reaction Al(CH3CH(CH2)CH3)F2* → AlF2* + CH3CH(CH2)CH3* on Al/Rh-terminated RhAl(110) by harmonic transition-state theory on rev-vdW-DF2 (remark: this method missed its lab check on barriers) => log10 of the forward rate constant in s⁻¹ (200 °C) 8.9, log10 of the forward rate constant in s⁻¹ (300 °C) 9.5, log10 of the forward rate constant in s⁻¹ (400 °C) 10.0, log10 of the backward rate constant in s⁻¹ (300 °C, per site at unit coverages) 9.3, log10 of the reaction probability per collision from the gas (300 °C) 0.0
CH3CHCHC(a) → CH2CHCHC(a) + H(a) on the Al-terminated (100) face of RuAl by harmonic transition-state theory on rev-vdW-DF2 (remark: this method missed its lab check on barriers; the barrier may be too low, as DFT didn't follow the whole path) => log10 of the forward rate constant in s⁻¹ (200 °C) 0.6, log10 of the forward rate constant in s⁻¹ (300 °C) 2.8, log10 of the forward rate constant in s⁻¹ (400 °C) 4.3, log10 of the backward rate constant in s⁻¹ (300 °C, per site at unit coverages) 5.1
the reaction CH2CHCH(CH2)O* → CH2CH(O)CHCH* + H* on Ir(111) by harmonic transition-state theory on rev-vdW-DF2 (remark: this method missed its lab check on barriers) => log10 of the forward rate constant in s⁻¹ (200 °C) 8.4, log10 of the forward rate constant in s⁻¹ (300 °C) 9.2, log10 of the forward rate constant in s⁻¹ (400 °C) 9.8, log10 of the backward rate constant in s⁻¹ (300 °C, per site at unit coverages) 8.4
reaction SiOCH(CH3)2* → CH3CH(CH3)O* + Si* on Si-terminated C54-TiSi2(111) by harmonic transition-state theory on rev-vdW-DF2 (remark: this method missed its lab check on barriers) => log10 of the forward rate constant in s⁻¹ (200 °C) 3.3, log10 of the forward rate constant in s⁻¹ (300 °C) 4.8, log10 of the forward rate constant in s⁻¹ (400 °C) 6.0
surface step CuH* + H* → Cu* + H2* on the Cu(111) surface by harmonic transition-state theory on optB88-vdW//rev-vdW-DF2 (remark: the same calculation in rev-vdW-DF2 missed its lab check on barriers) => log10 of the forward rate constant in s⁻¹ (200 °C, per site at unit coverages) 6.3, log10 of the forward rate constant in s⁻¹ (300 °C, per site at unit coverages) 7.6, log10 of the forward rate constant in s⁻¹ (400 °C, per site at unit coverages) 8.5, log10 of the backward rate constant in s⁻¹ (300 °C, per site at unit coverages) 4.3
breakdown of Ru(PF2)2 already adsorbed on ruthenium (0001) into Ru(PF2)* and PF2* by harmonic transition-state theory on r²SCAN+rVV10//rev-vdW-DF2 (remark: the same calculation in rev-vdW-DF2 missed its lab check on barriers; the saddle has no imaginary mode on a rigid slab) => log10 of the forward rate constant in s⁻¹ (200 °C) 9.6, log10 of the forward rate constant in s⁻¹ (300 °C) 10.1, log10 of the forward rate constant in s⁻¹ (400 °C) 10.4, log10 of the backward rate constant in s⁻¹ (300 °C, per site at unit coverages) 11.3
splitting of cyclo[CH(SiI)CHCHCHCH] into cyclo[CH(Si)CHCHCHCH] and atomic iodine on silicon-terminated MnP-type RhSi(011) (all species adsorbed, axes b < a < c) by harmonic transition-state theory on optB88-vdW//rev-vdW-DF2 (remark: the same calculation in rev-vdW-DF2 missed its lab check on barriers; the saddle has no imaginary mode on a rigid slab) => log10 of the forward rate constant in s⁻¹ (200 °C) 7.7, log10 of the forward rate constant in s⁻¹ (300 °C) 8.6, log10 of the forward rate constant in s⁻¹ (400 °C) 9.2, log10 of the backward rate constant in s⁻¹ (300 °C, per site at unit coverages) 11.0
elementary step CH3C(O)CHCCH* → CH3CCHCCH* + O* at the Al/Ir-terminated (110) surface of IrAl by harmonic transition-state theory on r²SCAN+rVV10//rev-vdW-DF2 (remark: the same calculation in rev-vdW-DF2 missed its lab check on barriers) => log10 of the forward rate constant in s⁻¹ (200 °C) 1.3, log10 of the forward rate constant in s⁻¹ (300 °C) 3.2, log10 of the forward rate constant in s⁻¹ (400 °C) 4.6, log10 of the backward rate constant in s⁻¹ (300 °C, per site at unit coverages) 2.9